First-principles data

Ir(111)-(2×2) with 0.25 ML of O in fcc sites, surface O atom (bonded to Ir, and to S of the adsorbate; 0.9 Å above the adsorbate-free surface's top heavy atom) beside reacted SOCl2 (split into ClOS (on Ir and O) and Cl (on Ir)), coverage 0.98 per nm²; r2SCAN+rVV10 (remark: other products may be lower); d(O–Ir): 2.23 Å; O–S bond length to the adsorbate: 1.50 Å
ZrN (Fm-3m), free-standing 0.45 nm diameter [100] nanowire, 6 atoms per repeat, as Zr3N3; DFT (r2SCAN) (remark: magnetic here, unlike the bulk, perhaps spuriously); average bond length change upon relaxation from the ideal cut: -3.9 %; largest center-to-center distance between atoms across the nanowire: 3.3 Å
WC (P-6m2), WC-type structure, under a constant hydrostatic tension of 2 GPa, in tension along [2-1-10], other stresses relaxed, stress and strain counted from the hydrostatic state; DFT (r2SCAN); ΔV/V0 at 30% tensile strain: 12.2 %
ZrC (No. 225), oxygen trapped by the zirconium vacancy; DFT (r2SCAN) (remark: not checked against measurements; the lone vacancy reconstructs, with host C displaced off the lattice sites); log₁₀(N_vac/N_host) for a trapped O fraction of 0.5 at T = 100 °C: -58.8; log₁₀(N_vac/N_host) for a trapped O fraction of 0.5 at T = 400 °C: -32.2; log₁₀(N_vac/N_host) for a trapped O fraction of 0.5 at T = 800 °C: -19.8
gaseous Y(OMe)3, name: trimethoxoyttrium; r2SCAN-D4//ωB97X-D3(BJ) (remark: not checked against measurements; this method's vertical and adiabatic electronic energies are in an impossible order, so at least one is poor); vertical IE: 8.25 eV; adiabatic ionization potential: 8.32 eV
dissociation of adsorbed AlH(CH3)2 into adsorbed Al(CH3)2 and H on the O-covered, Al-terminated RuAl(100) surface (16.7 O nm⁻²), 1.07 nm² cell; r2SCAN+rVV10//rev-vdW-DF2 (remark: the same calculation in rev-vdW-DF2 missed its lab check on clean surfaces' barriers; the surface itself rearranges; the layer rearranges into a lower form than its reference; an adsorbed state may be short-lived; the layer has a lower arrangement that the search missed; only an estimate, as no saddle converged); reverse activation energy relative to the separately adsorbed products: 1.88 eV
amorphous In-Zn oxide (In:Zn = 1:3), O atom (bonded to 3 In and 1 Zn at 2.05 to 2.23 Å), defect-free, quenched sample 6; LAK on r2SCAN geometries (remark: such values missed their lab check; a learned potential made the glass); oxygen-17 quadrupolar coupling C_Q: 3.44 MHz
GaN, vacancy–Mn defect pair (V_N–Mn_Ga), charge +2, spin 3/2, about Cs symmetry, nucleus: Ga with 4 N at 1.94 to 1.98 Å, 3.27 Å from the atom with the most spin; hybrid DFT (HSE06) (remark: may be spin-contaminated; the isotropic part lacks core polarization); gallium-69 hyperfine parameter along the principal axis of weakest coupling: 20.7 MHz; ⁶⁹Ga principal hyperfine coupling constant (second largest in magnitude): 21.3 MHz; gallium-69 hyperfine parameter along the principal axis of strongest coupling: 24.9 MHz
bare Mo(110), band of the symmetric Mo-C stretch of CH3 bonded to three Mo (one mode per cell) at the reacting site after the step NMe2* → NMe* + CH3* (earlier: NMe2 is adsorbed alone), 1.1 nm² cell; DFT (PBEsol) (remark: not checked against measurements; the product may have lower forms); IR band intensity per simulation cell (electric field along the surface normal): 0.0 km/mol
gas-phase oxidative addition Ru(acac)2(CO) + SiH2Cl2 → RuH(SiHCl2)(acac)2(CO), acac: acetylacetonate; ωB97X-D3(BJ) (remark: the bond is only partly broken in the product); charge on the ruthenium centre in the product by Hirshfeld partitioning: 0.42 e
clean AlN(10-10) surface, ordered monolayer of the alcohol C12H26O (R-OH → RO* + H*, R = dodecyl, H* on a surface anion), 2.59 molecules per nm², 2 per cell; optB88-vdW on rev-vdW-DF2 geometries (remark: this kind of calculation missed its lab check; such changes were mostly too negative); work function shift ΔΦ on coating (vacuum-level step, excluding band bending): -0.26 eV
the reaction Rh(cod)(Cp)* → Rh(cyclo[CH2CH2CHCHCH2CHCHCH])(Cp)* + H* on Rh(211) precovered with 7.9 O per nm², 1.78 nm² cell, cod: 1,5-cyclooctadiene; r2SCAN+rVV10//rev-vdW-DF2 (remark: the same calculation in rev-vdW-DF2 missed its lab check on clean surfaces' barriers; the barrier may be too high, as the path starts above the reactants' lowest state; the layer rearranges into a higher form than its reference, and a lower one may exist; the slab's lower magnetic state isn't used); transition-state energy relative to the gas-phase reactant: -0.69 eV; ΔΔE_TS (covered − clean, each vs. gas phase): 2.64 eV